Calculated properties

With r2SCAN+rVV10, we obtain for Ba2GaBi5 [#107] a states at the Fermi level per eV per atom of its element (Ba 5d) of 0.28, a states at the Fermi level per eV per atom of its element (Ga 4s) of 0.077, a states at the Fermi level per eV per atom of its element (Ga 4p) of 0.21, a states at the Fermi level per eV per atom of its element (Bi 6s) of 0.045 and a states at the Fermi level per eV per atom of its element (Bi 6p) of 0.52.
With r2SCAN meta-GGA, we obtain for NiCu4Au [#12] a resistivity times mean free path along worst axis of 9.46 ×10⁻¹⁶ Ω m².
Calculations on TiMnNiGa [#216] with r2SCAN meta-GGA yield an absorption of a small sphere in water (400 to 700 nm) of 14 μm²/μm³ and an absorption of a small sphere in water (700 to 1350 nm) of 5.1 μm²/μm³.
Calculations on C8H17B10NO [#4] with r2SCAN+rVV10 yield a nearest neighbours (H–O) of 1.00 Å, a nearest neighbours (C–H) of 1.08 Å, a nearest neighbours (H–B) of 1.18 Å, a nearest neighbours (C–N) of 1.33 Å and a nearest neighbours (C–C) of 1.39 Å.
Calculations on TmAgS2 [#109] with r2SCAN meta-GGA yield a mean Bader basin volume (Ag) of 19.8 Å³, a mean Bader basin volume (Tm) of 14.2 Å³ and a mean Bader basin volume (S) of 25.5 Å³.
With r2SCAN meta-GGA, we obtain for YGe [#63] a states at the Fermi level of 0.46 per eV per atom.
Calculations on CuInZrS3 [P21/m] with r2SCAN meta-GGA yield a quadrupole coupling size (In) of 37.4 MHz, a highest NQR line (In) of 5.76 MHz, a field gradient Vzz (Zr) of -2.65 ×10²¹ V/m², a field gradient's asymmetry (Zr) of 0.61, a quadrupole coupling size (Zr) of 11.3 MHz and a highest NQR line (Zr) of 3.18 MHz.
With r2SCAN+rVV10, we obtain for SrCaS2 [#194] a mean Bader basin volume (Sr) of 19.2 Å³, a mean Bader basin volume (Ca) of 13.4 Å³ and a mean Bader basin volume (S) of 33.6 Å³.
With r2SCAN meta-GGA, we obtain for Pd4TlSb2As [#44] a states at Fermi level with spin-orbit coupling of 0.39 per eV per atom.
With r2SCAN meta-GGA, we obtain for CaIn2P2 [#194] a mean electron mass of 0.29 m_e.
With r2SCAN meta-GGA, we obtain for BaRuInGa2 [#123] a nearest neighbours (Ru–Ga) of 2.43 Å, a nearest neighbours (Ru–In) of 2.57 Å and a nearest neighbours (Ba–In) of 3.44 Å.
Calculations on Ni5Se8 [#216] with r2SCAN meta-GGA yield a unscreened plasma energy of free electrons of 2.93 eV, a lowest plasmon of 5.26 eV, a plasmonic quality −ε1/ε2 at 633 nm of 0.19, a sunlight absorbed by an opaque piece of 43 %, a daylight through a 10 nm film of 30 % and a mean interband ε2 from 800 to 2500 nm of 37.